First-principles data

[r2SCAN] NbCu3 (P4/nmm): density = 8.933 g/cm³, mean distance to the nearest neighbour = 2.542 Å, lattice constant a = 2.687 Å, lattice constant c = 14.61 Å, mean distance from the Cu site to its 10 nearest neighbours = 2.566 Å
[OFR2] MgAgAs-type TiPtGe, at 10 GPa: calculated smallest direct gap = 2.027 eV
[evGW0@r2SCAN] Ge2 S6 Sn1 (C2/c): calculated smallest direct gap = 3.510 eV
[LDA] Cl2 F1 Na1 (P4/mmm): mean electron mass = 0.44 electron masses
[AM05] Ge1 Ru2 Si1 Y1 (Fmm2): volume = 16.8 Å³ per atom
[PET-MAD-S 1.6 (machine-learned potential)] CuO (P42/mmc), +3% biaxial strain in the (100) plane: energy relative to the unstrained cell = 19.95 meV/atom, mean in-plane stress, positive in tension = 9.797 GPa
[SevenNet-l3i5 (machine-learned potential)] Cl1 Cs1 F6 (R-3): elastic constant C44 = 6.48 GPa, Poisson's ratio (Hill average) = 0.315, longitudinal speed of sound in a polycrystal = 2.438 km/s, transverse speed of sound in a polycrystal = 1.268 km/s, elastic Debye temperature = 159.0 K
[LDA] Ag1 Li1 Mg1 Se4 Ti1 (I-4): volume = 23.8 Å³ per atom